First-principles data

HSE06 on r2SCAN+rVV10 geometries gives the nonpolar orthorhombic Pbcn polymorph of ZrO2 in which Sc occupies 6.25% of the metal positions and F occupies 3.12% of the anion positions (zero pressure, one Zr30Sc2O62F2 SQS) (remark: not checked against measurements) an energy above the polar orthorhombic phase (Pca2_1) of 51.3 meV per formula unit. r2SCAN+rVV10 predicts that the band of the antisymmetric C-H stretch of CH3 bonded to C (6 modes per cell) at the reacting site after the step N-H* + Hf(NEtMe)4 → N-Hf(NEtMe)3* + HNEtMe on AlN(10-10) slab with a single H adsorbed on every top-layer N and a single NH2 on every top-layer Al (0.9 nm² surface cell) (remark: not checked against measurements; noisy force constants; the product may have lower forms) has an infrared intensity per cell for polarization perpendicular to the surface of 34 km/mol. r2SCAN+rVV10 gives t-phase Hf0.5Zr0.5O2 (P42/nmc) with 6.25% Sm (cation-site basis) and 1.56% compensating O vacancies (O-site basis) (zero pressure, one Hf15Zr15Sm2O63 SQS) (remark: not checked against measurements; the tetragonal cell is distorted, and is tetragonal only on average) a ⟨ε_∞⟩ of 4.87. r2SCAN+rVV10 gives pseudomorphic Os on V(100) (2 monolayers) (remark: the slab's magnetism may be an artefact) a WF of 5.28 eV, a shortest interfacial bond length to substrate V of 2.62 Å, an atoms-in-molecules (AIM) charge per atom of the first layer of -0.63 e, a layer-resolved Hirshfeld spin moment per atom of the top layer, absolute value of 0.74 μB and a top-layer d-band centroid relative to the Fermi energy of -1.47 eV. r2SCAN+rVV10 predicts that a slab model of the tetragonal HfO2 (001) surface (P42/nmc, free-standing, 4 cation layers) (indexed using lattice constants 3.6 × 3.6 × 5.2 Å, uncoated, variable-cell relaxation in plane, as-cut area basis) (remark: not checked against measurements; the film left that phase as it relaxed, and what it became depends on the search) has an average bond length d_avg of surface O coordinated to 2 metal atoms of 1.97 Å, a mean Bader charge q_B of μ_2-O at the surface of -1.23 e, an average bond length d_avg of surface O coordinated to 4 metal atoms of 2.20 Å and a mean Bader charge q_B of μ_4-O at the surface of -1.36 e. hybrid DFT (HSE06) predicts that defect complex of Mg_Ga and H near the interface of amorphous HfO2 on amorphous InGa3Zn2O8 (2.9 Å from interface 1 on the amorphous InGa3Zn2O8 side) (remark: one site in one model) has a M_tot (spin) for charge state 0 of 0.00 μB. DD-PBE0 predicts that F on O's site in amorphous Ga2O3 (at an O site originally bonded to Ga at 1.86 Å, Ga at 1.86 Å, Ga at 1.91 Å) (remark: a learned potential made the glass; not checked against measurements; one site in one model) has a reaction energy for filling the oxygen vacancy with ½F2 (charge state 0 → +1, Fermi level at the CBM, negative if favorable) of -2.92 eV and a reaction energy for filling the oxygen vacancy with ½F2 (charge state +2 → +1, Fermi level at the CBM, negative if favorable) of -6.80 eV. rev-vdW-DF2 predicts that the reaction Ni(acac)2* → Ni(CH3C(O)CC(CH3)O)(acac)* + H* on Al/Ni-terminated NiAl(110) precovered with 2.4 CH3 per nm² (1.64 nm² cell, acac: acetylacetonate) has a r(C···H) of the scissile bond in the transition structure of 1.55 Å, a magnitude of the TS imaginary frequency with the slab atoms held fixed of 857 cm⁻¹, a q_Bader(ads) at the TS of -1.51 e and a zero-point energy correction to the forward activation energy of -0.13 eV. optB88-vdW//rev-vdW-DF2 gives cyclo[C(CH3)CH2CH2CH2CH] adsorbed on Ir(111) (remark: the same calculation in rev-vdW-DF2 missed its lab check) a ΔE_ads (negative for stable adsorption) of -1.41 eV and an E_f (vs. CH4(g), H2(g)) of 3.83 eV. rev-vdW-DF2 predicts that the SiH2OC(CH3)(CHC(CH3)(O)) surface species on Pt(111) (remark: some starts fell apart, so it may be short-lived) has a minimum bond length from adsorbed-species oxygen to surface platinum of 2.19 Å, a minimum bond length from adsorbed-species carbon to surface platinum of 2.12 Å, a minimum bond length from adsorbed-species silicon to surface platinum of 2.30 Å, a d_max(C-C) within the adsorbate of 1.53 Å, a d_max(C-O) within the adsorbate of 1.40 Å and an adsorbate O–Si bond length of 1.70 Å. PBEsol ΔSCF on r2SCAN geometries gives tantalum at a substitutional site in c-elemental silicon (charge +1, atom: Si with 3 Si at 2.42 Å and 1 Ta at 2.73 Å, 2.7 Å from the defect) (remark: such values missed their lab check; one k-point can split like atoms by about 0.3 eV; the frozen core may make Si's shifts 10 to 20% too large) a change in silicon 2p binding energy from its perfect-crystal value of 0.24 eV. PBE0-D3(BJ) predicts that the gas-phase reaction NiF2 + H2 → NiHF + HF has a transition-state imaginary wavenumber (magnitude) of 737 cm⁻¹, a length of the cleaving H-H bond at the saddle point of 1.124 Å, a R_TS(Ni-F) for bond breaking of 1.980 Å, a d(F-H) of the forming bond in the transition state of 1.107 Å and a d(Ni-H) of the forming bond in the transition state of 1.641 Å. DFT (r2SCAN) gives θ-CuAl2 (101)[010] STGB containing Zn substituted for Al (areal solute density 1.08 atoms/nm²) (remark: not checked against measurements; a lower structure of the clean boundary exists) a segregation energy at the most favourable site relative to the corresponding bulk CuAl2 site, negative if bound of -0.22 eV. rev-vdW-DF2 gives a 3-layer MoS2 nanosheet with mirror-symmetric AbA–BcB–AbA stacking (atomic planes listed from the bottom, A/B/C for anions and a/b/c for cations) (remark: not checked against measurements) a unit-cell parameter frozen at the single-layer value of 3.163 Å, an interlayer binding energy per van der Waals gap of 22.62 meV/Å^2, an out-of-plane potential difference (top minus bottom, in vacuum) of 0.0 mV and an out-of-plane 2D polarization (positive upward) of 0.000 pC/m. r2SCAN-D4//rev-vdW-DF2 gives the sublimation 1/2 Ga2(C2H6NO)2(Me)4(s) → GaC4H12NO(g) (C2H6NO has SMILES CN(C)[O-]) (crystal of discrete molecules packed in P21/c, 2 f.u. in the primitive cell) (remark: the same calculation in rev-vdW-DF2 missed its lab check on differences between like compounds) an E_sub (no ZPE or thermal corrections) of 133.2 kJ/mol and a Δ_subH at 298 K of 125.1 kJ/mol. DFT (r2SCAN) gives an H atom (neighbours In at 1.70 Å (which has 4 O), In at 2.11 Å (5 O); nearest O at 2.26 and 2.40 Å) at an O vacancy holding one H (charge -1; as H on metal; the missing O was bonded to 3 In and 1 Ga; nearest metals Ga at 1.6 Å, In at 2.2 Å, In at 2.4 Å, In at 2.5 Å and Ga at 3.4 Å) in amorphous InGaZnO_x (In/Ga/Zn molar ratio 2/1/2) (remark: such values missed their lab check, which had only other elements; a learned potential made the glass; it may ionize in a larger cell; metals trap two of the electrons, and in HSE06 such forms are almost never as stable as charge +1; includes a lasting rearrangement of the glass) a ²H C_Q of 0.071 MHz and a quadrupolar asymmetry of 0.14. HISS predicts that a mercury-for-gallium substitution in monoclinic indium gallium zinc oxide (InGaZnO4) (space group P2/m) (ordered cation arrangement, net magnetization 1 μB (q = 0), 0 μB (q = -1)) (remark: such values missed their lab check) has an E_em for electron capture at q = 0 (vertical, if radiative) of 1.55 eV, a Franck-Condon photoionization energy for electron release from charge -1 of 3.41 eV, an E_em for hole capture at q = -1 (vertical, if radiative) of 0.63 eV and a vertical optical ionization energy, hole to the valence band, initial charge state 0 of 2.49 eV. transition-state theory with Eckart tunneling on PBE0-D3(BJ)//ωB97X-D3(BJ) predicts that the gas-phase reaction Si(CH3)3(OCH3) + Si(NH2)(OSiH3)3 → Si(CH3)3(NH2) + Si(OCH3)(OSiH3)3 (second reactant: a molecular model of an amino group on oxide; surface modeled: silicon oxynitride) (remark: not checked against measurements) has a log10(k_∞/cm³ molecule⁻¹ s⁻¹) at 100 °C of -30.2, a log10(k_∞/cm³ molecule⁻¹ s⁻¹) at 200 °C of -27.8, a log10(k_∞/cm³ molecule⁻¹ s⁻¹) at 300 °C of -26.2 and a log10(k_∞/cm³ molecule⁻¹ s⁻¹) at 400 °C of -25.0. a mean-field microkinetic model on rev-vdW-DF2 (worse than guessing on published processes) predicts that thermal ALD of Mo on Mo(110) from MoO2I2, then (CH3)3CNH2 (doses: 10 Pa for 2 s then 100 Pa for 10 s, with 5 s purges) (remark: this model missed its lab check; saturation is unsure, as dense layers rebuild the surface; no growth of Mo; that may be false, as this functional puts deposition too far uphill; not yet steady) has a net growth per cycle (GPC) of Mo at 200 °C of 0.0070 atoms/nm². HSE06 (relaxed in HSE06) predicts that interstitial O in amorphous In-Ga-Zn oxide (In:Ga:Zn = 1:1:2) (at a site where it rests at charge 0 as a peroxide ion, with O bonded to Ga at 2.13 Å, Zn at 2.16 Å, In at 2.22 Å, and O bonded to Ga at 1.91 Å, Zn at 2.10 Å, Zn at 2.11 Å) (remark: a learned potential made the glass; not checked against measurements, and a related check on crystals missed; one site in one model) has a (1−/0) CTL below the CBM of 0.63 eV and a (1−/0) CTL above the VBM of 1.83 eV. r2SCAN ΔSCF on HSE06 geometries gives an O atom (bonded to 1 Al at 1.82 Å, 1 Ga at 1.90 Å and 1 In at 2.27 Å; bonded to the added Al; 6.5 Å into the amorphous InGaZnO4 from the interface) at Al on Ga's site with added H (charge +1; 6.1 Å into the amorphous InGaZnO4 from the interface) in a stack of all-amorphous HfO2-on-InGaZnO4 stack (remark: atoms' shifts narrowly missed their lab check; one small model of the interface) an O 1s core-level shift (CLS) referenced to the same atom in the defect-free cell of 0.44 eV. ωB97M-V/SMD//B3LYP-D4 with no outer waters gives C2H5NO2 dissolved in water (singlet, protonated at amine N; ligand, in any protonation state: glycinate) a highest occupied molecular orbital (HOMO) energy of -9.966 eV, an ε_LUMO (orbital may be diffuse) of 1.012 eV, a ΔG_solv (implicit solvent) of -195.6 kJ/mol and a total dipole moment of 15.44 D. hybrid DFT (HSE06) predicts that a Si vacancy near the interface of SiO2 on 4H-SiC(11-20) (4H-SiC region, 2.2 Å from interface no. 2, 4 C in the site's first coordination shell) (remark: one site in one model; a metastable level; the defect moves or rebonds away from this site; includes a wider rearrangement of the stack; this method missed its lab check; includes rebonding) has an offset ΔQ of the potential energy minima in the configuration coordinate diagram, 0/-1 of 7.9 amu^½ Å. LC-ωPBE-D3(BJ)/SMD//B3LYP-D4 predicts that the aqueous oxidation of the Si-Si bond of SiH3-SiH3 (a cluster model of silicon) by H2O2 with H3O⁺ (one-step oxidation mechanism, with 3 additional explicit waters, etchant as a preformed complex at 1 M) (remark: this method missed its lab check; the change with temperature is unreliable) has a log10 of the per-bond transition state theory rate in s⁻¹ at 80 °C with 1 M preformed etchant complex of -11.2. rev-vdW-DF2 predicts that a supported Re_3 cluster on bare α-Al2O3(0001) (lowest-lying isomer found, unreacted with the support) (remark: the same calculation in r2SCAN+rVV10 missed its lab check) has an energy released per atom when isolated adatoms aggregate into the cluster (positive if exothermic) of 3.03 eV, a dissociation energy for loss of one atom as an isolated adatom of 4.06 eV, a formation energy per metal atom (reference: bulk metal) of 3.74 eV and a per-atom atomisation energy of the adsorbed cluster into gas-phase atoms, leaving the clean slab of 4.34 eV. rev-vdW-DF2 predicts that Mo(CO)3 on the Mo/Si-terminated (110) surface of tetragonal MoSi2 (remark: this method missed its lab check) has a formation energy taking Mo(s), CH4(g), H2O(g) and H2(g) as the reference states of 4.26 eV. r2SCAN ΔSCF on r2SCAN+rVV10 geometries predicts that a C atom (in C7H11HfO2; bonded to H, 2 C and Hf; one of 4 alike) of the adsorbed product of the step O-Hf(MeCp)2(OMe)* + H2O → O-Hf(MeCp)(OH)(OMe)* + MeCpH (earlier: Hf(MeCp)2Me(OMe) binds at O-H and loses Me as CH4) on α-cristobalite SiO2(101) surface with 4.9 single silanol groups per nm² (adsorption density 0.61 nm⁻²) (remark: its lab check passed, but had no case like this; the product may have lower forms) has a binding energy E_b of the carbon 1s level with respect to the vacuum level of the surface without adsorbates (calibrated to one measured line) of 290.39 eV. optB88-vdW//rev-vdW-DF2 gives CHCHC(CHC)CHCH* on Ni(111) (remark: the same calculation in rev-vdW-DF2 missed its lab check) an E_f (vs. CH4(g), H2(g)) of 7.76 eV. r2SCAN+rVV10//rev-vdW-DF2 predicts that the reaction RhF6* + AlI2* → RhF5* + AlFI2* on the Al/Rh-terminated RhAl(110) surface (remark: this method puts whole depositions too far uphill; a pose with a barely broken bond is lower; a bond is so stretched that an adsorbate may be little more than its pieces) has a reaction energy at infinite separation of the adsorbed species of -4.92 eV. DFT (LDA) gives perovskite GdScO3 ((001) film at -1% biaxial strain, space group P21/m, pseudocubic axes a ≤ b) (remark: the same calculation in PBEsol on the r2SCAN+rVV10 structure missed its lab check) an ε_∞ along a of 4.97, a clamped-ion permittivity along the b axis of 4.69 and a cc component of the high-frequency dielectric tensor ε_∞ of 4.96. hybrid DFT (HSE06) gives V_O near the Si4O5N2/Si(001) interface (0.3 Å into the amorphous Si4O5N2 from interface 1, total charge 0, reaction: Si-Si + H2O → Si-OH + H-Si) (remark: one path at one site in one model; an end point may not be fully relaxed; more than one step, with one saddle converged; the path dips below its start; not checked against measurements) an E_TS − E_IS of 0.53 eV. optB88-vdW//rev-vdW-DF2 predicts that Al(C2H5)2Cl* on Al-terminated RuAl(100) (remark: the same calculation in rev-vdW-DF2 missed its lab check) has a ΔE_ads (negative for stable adsorption) of -1.99 eV and a formation energy taking Al(s), CH4(g), HCl(g) and H2(g) as the reference states of -0.49 eV.